DFT results

| crystal | space group | system | functional | remark | result |
|---|---|---|---|---|---|
| Bi4SOSe2Cl4 | Cm | +4.5% uniaxial strain along [001] | DD-RSH-CAM | - | calculated direct band gap 2.624 eV |
| chernovite-(Y) (YAsO4) | - | - | DFT (PBEsol) | - | frequency of the highest optical mode at Γ in the computed cell 861.9 cm-1 |
| monoclinic ordered PbSnTeS0.5Se0.5 | Cm | - | WC | doubtful: it includes the strain energy of another functional's geometry | formation energy referenced to the Cm phases of Pb2Sn2S3Se and Pb2Sn2Te3Se 23.72 meV/atom |
| rhombohedral Al2B4N5Sb | R3 | - | DFT-LDA | - | formation energy per atom -0.78 eV atom⁻¹ |